First-principles data

With r²SCAN, we obtain for VFeCo (I4mm) a mean Bader basin volume (V) of 10.1 Å³, a mean Bader basin volume (Fe) of 12.7 Å³ and a mean Bader basin volume (Co) of 13.3 Å³.
Calculations on Hf$_4$AgAu (P4/mmm) with r²SCAN yield a mean Bader basin volume (Hf) of 17.9 Å³, a mean Bader basin volume (Ag) of 23.3 Å³ and a mean Bader basin volume (Au) of 24.6 Å³.
Calculations on NdPdAs (P6$_3$/mmc) with r²SCAN yield a mean Bader basin volume (Nd) of 19.4 Å³, a mean Bader basin volume (Pd) of 21.4 Å³ and a mean Bader basin volume (As) of 23.6 Å³.
With r²SCAN, we obtain for CsBaRhF$_6$ (F-43m) a mean Bader basin volume (Cs) of 28.1 Å³, a mean Bader basin volume (Ba) of 25.4 Å³, a mean Bader basin volume (Rh) of 11.3 Å³ and a mean Bader basin volume (F) of 14.2 Å³.
Calculations on Hf2SnB (R-3m) with r²SCAN yield a mean Bader basin volume (Hf) of 14.5 Å³, a mean Bader basin volume (Sn) of 29.5 Å³ and a mean Bader basin volume (B) of 16.3 Å³.
Calculations on Ca$_3$Sc$_2$(SeO$_3$)$_6$ (R-3c) with r²SCAN yield a mean Bader basin volume (Ca) of 12.3 Å³, a mean Bader basin volume (Sc) of 8.3 Å³, a mean Bader basin volume (Se) of 16.2 Å³ and a mean Bader basin volume (O) of 15.2 Å³.
Calculations on AmIF (P4/nmm) with r²SCAN+rVV10 yield a mean Bader basin volume (Am) of 22.0 Å³, a mean Bader basin volume (I) of 41.6 Å³ and a mean Bader basin volume (F) of 12.7 Å³.
Calculations on Mn7AuN2 (P4/mmm) with r²SCAN yield a mean Bader basin volume (Mn) of 12.1 Å³, a mean Bader basin volume (Au) of 23.4 Å³ and a mean Bader basin volume (N) of 9.8 Å³.
Calculations on VMoPt$_4$ (P4/mmm) with r²SCAN yield a mean Bader basin volume (V) of 9.4 Å³, a mean Bader basin volume (Mo) of 12.4 Å³ and a mean Bader basin volume (Pt) of 16.9 Å³.
With r²SCAN, we obtain for V$_{12}$PtAl$_3$ (Pmmm) a mean Bader basin volume (V) of 12.7 Å³, a mean Bader basin volume (Pt) of 22.3 Å³ and a mean Bader basin volume (Al) of 14.7 Å³.
With r²SCAN+rVV10, we obtain for La$_3$SbTe$_2$ (C2/c) a mean Bader basin volume (La) of 24.7 Å³, a mean Bader basin volume (Sb) of 44.3 Å³ and a mean Bader basin volume (Te) of 43.1 Å³.
Calculations on CeNi$_3$ (P6$_3$/mmc) with r²SCAN yield a mean Bader basin volume (Ce) of 18.1 Å³ and a mean Bader basin volume (Ni) of 12.8 Å³.
With r²SCAN, we obtain for Mn3Ir (P4/mmm) a mean Bader basin volume (Mn) of 11.5 Å³ and a mean Bader basin volume (Ir) of 21.0 Å³.
With r²SCAN, we obtain for Ca$_2$IrSi$_3$ (Fmmm) a mean Bader basin volume (Ca) of 13.8 Å³, a mean Bader basin volume (Ir) of 31.9 Å³ and a mean Bader basin volume (Si) of 21.9 Å³.
With r²SCAN+rVV10, we obtain for Sr$_2$HgAsP (Cmc2$_1$) a mean Bader basin volume (Sr) of 20.1 Å³, a mean Bader basin volume (Hg) of 26.6 Å³, a mean Bader basin volume (As) of 35.8 Å³ and a mean Bader basin volume (P) of 34.8 Å³.
Calculations on KAcCr2O8 (P-3m1) with r²SCAN yield a mean Bader basin volume (K) of 20.7 Å³, a mean Bader basin volume (Cr) of 7.3 Å³, a mean Bader basin volume (Ac) of 23.8 Å³ and a mean Bader basin volume (O) of 19.4 Å³.
With r²SCAN, we obtain for MoPd2Si3 (Pmc21) a mean Bader basin volume (Mo) of 14.9 Å³, a mean Bader basin volume (Pd) of 16.9 Å³ and a mean Bader basin volume (Si) of 12.9 Å³.
Calculations on Rh$_4$Pt$_5$Zn (P4/mmm) with r²SCAN yield a mean Bader basin volume (Rh) of 13.6 Å³, a mean Bader basin volume (Pt) of 16.1 Å³ and a mean Bader basin volume (Zn) of 10.1 Å³.
Calculations on CsPHSe3 (C2/m) with r²SCAN+rVV10 yield a mean Bader basin volume (Cs) of 37.8 Å³, a mean Bader basin volume (P) of 14.8 Å³, a mean Bader basin volume (H) of 4.8 Å³ and a mean Bader basin volume (Se) of 35.3 Å³.
Calculations on MnFeIrGa (F-43m) with r²SCAN yield a mean Bader basin volume (Mn) of 10.2 Å³, a mean Bader basin volume (Fe) of 11.7 Å³, a mean Bader basin volume (Ir) of 19.8 Å³ and a mean Bader basin volume (Ga) of 11.4 Å³.
With r²SCAN+rVV10, we obtain for PmPaSe$_4$ (C2/m) a mean Bader basin volume (Pm) of 19.5 Å³, a mean Bader basin volume (Pa) of 20.1 Å³ and a mean Bader basin volume (Se) of 36.8 Å³.
Calculations on Ca$_2$Ag$_3$Zn$_2$ (C2/m) with r²SCAN yield a mean Bader basin volume (Ca) of 14.8 Å³, a mean Bader basin volume (Ag) of 25.4 Å³ and a mean Bader basin volume (Zn) of 20.5 Å³.
With r²SCAN, we obtain for YSc5Rh4 (P4/mmm) a mean Bader basin volume (Y) of 30.2 Å³, a mean Bader basin volume (Sc) of 12.3 Å³ and a mean Bader basin volume (Rh) of 24.6 Å³.
With r²SCAN, we obtain for Sc$_6$AsP$_2$Te$_3$ (C2/m) a mean Bader basin volume (Sc) of 11.5 Å³, a mean Bader basin volume (As) of 30.7 Å³, a mean Bader basin volume (P) of 29.1 Å³ and a mean Bader basin volume (Te) of 36.3 Å³.
With r²SCAN, we obtain for SrPdN (P4$_2$/mmc) a mean Bader basin volume (Sr) of 17.9 Å³, a mean Bader basin volume (Pd) of 24.5 Å³ and a mean Bader basin volume (N) of 13.8 Å³.
Calculations on K$_2$CuP$_2$O$_7$ (Pnma) with r²SCAN+U yield a mean Bader basin volume (K) of 19.0 Å³, a mean Bader basin volume (Cu) of 11.2 Å³, a mean Bader basin volume (P) of 2.9 Å³ and a mean Bader basin volume (O) of 16.6 Å³.
With r²SCAN, we obtain for MoRu$_3$P$_2$ (Pmc2$_1$) a mean Bader basin volume (Mo) of 13.1 Å³, a mean Bader basin volume (Ru) of 14.0 Å³ and a mean Bader basin volume (P) of 12.2 Å³.
With r²SCAN, we obtain for NiUSe$_3$ (Pnma) a mean Bader basin volume (Ni) of 12.1 Å³, a mean Bader basin volume (U) of 19.8 Å³ and a mean Bader basin volume (Se) of 25.0 Å³.
With r²SCAN, we obtain for AgMoSbO6 (P-31c) a mean Bader basin volume (Ag) of 18.3 Å³, a mean Bader basin volume (Mo) of 8.7 Å³, a mean Bader basin volume (Sb) of 9.2 Å³ and a mean Bader basin volume (O) of 13.8 Å³.
Calculations on ScNi$_2$Sn (P6$_3$/mmc) with r²SCAN yield a mean Bader basin volume (Sc) of 10.7 Å³, a mean Bader basin volume (Ni) of 14.8 Å³ and a mean Bader basin volume (Sn) of 21.4 Å³.
Calculations on Sc$_3$Pt$_2$AuIn$_3$ (P-62m) with r²SCAN yield a mean Bader basin volume (Sc) of 11.4 Å³, a mean Bader basin volume (Pt) of 27.7 Å³, a mean Bader basin volume (Au) of 24.7 Å³ and a mean Bader basin volume (In) of 20.7 Å³.
Calculations on thallium borohydride (TlBH$_4$) (F-43m) with r²SCAN yield a mean Bader basin volume (Tl) of 31.9 Å³, a mean Bader basin volume (B) of 4.1 Å³ and a mean Bader basin volume (H) of 10.1 Å³.